Simulation summary

| crystal | space group | case | method | result |
|---|---|---|---|---|
| Ni$_2$Al$_3$ | P$\bar{3}$m1, #164 | vacancy-assisted Bi migration, starting from an Bi_Ni–V_Ni pair, whose minimum-energy arrangement puts Bi on the Al sublattice | r2SCAN meta-GGA | magnetic moment of Bi in the lowest-energy state 0 μ_B; relaxation volume in the lowest-energy state 14.5 Å3; shortest Bi–Ni interatomic distance in the most stable configuration 2.75 Å; shortest Bi–Al interatomic distance in the most stable configuration 2.80 Å |
| Ti | P63/mmc | Bi migration by the vacancy mechanism, on Ti's site, paired with a vacancy of Ti | r2SCAN meta-GGA | transition-state bismuth magnetic moment 0.01 μ_B; relaxation volume at the saddle point -0.1 Å3; minimum Bi-Ti distance at the transition state 2.88 Å |